First-principles data

We ran SevenNet-l3i5+D3(BJ) (machine-learned potential) on a neutral O vacancy (next to 3 Al and 1 Ti) in Al4TiGeO10 (space group Amm2) (48-atom cell, from the pure elements) and found that its formation energy is 5.88 eV.
When the (100) surface plane of UCuBi<sub>2</sub> (space group P4/nmm, No. 129) (d<sub>slab</sub> = 9.0 Å) is calculated with PBEsol (remark: not the ground state), the work function Φ is 3.87 eV.
When the (100) surface of CuIn2AsS2 (space group I-4m2) (6.1 Å film) is calculated with r2SCAN, the average nearest-neighbour interatomic distance is 2.412 Å, the extent of the slab's atomic coordinates along the surface normal is 4.838 Å and the shortest nearest-neighbor distance is 2.254 Å.
When Al substituting for Ga in BaMg2Ag2Ga2 (space group R-3m) (1 in 8) is calculated with r2SCAN, the substitutional energy is 0.37 eV.
We ran HSE06 on an As<sub>Se</sub> center in Mg<sub>3</sub>CdSe<sub>4</sub> (space group P-43m, No. 215) (1 of 16 replaced) (remark: doubtful: a missing or small moment may come from starting with too little spin, or none) and found that its computed ε(lowest unoccupied) − ε(highest occupied) is 0.000 eV.
When the (010) surface of LuYO4 (space group Cm) (9.1 Å film) is calculated with r2SCAN, the ionization potential (IP) is 4.25 eV.
We ran PET-MAD-S 1.6 (machine-learned potential) on a two-dimensional (2D) nanosheet of PdSnSe<sub>4</sub> (space group C2/m, No. 12) (1L nanosheet) (remark: doubtful: it includes the strain energy of another functional's geometry) and found that its E<sub>f</sub> is -0.31 eV/atom.
We ran r2SCAN+D3(BJ)+SOC on a sheet of RaGa2Br6 (space group R3) (2 layers) (remark: doubtful) and found that its E<sub>vac</sub> − E<sub>CBM</sub> is 3.27 eV.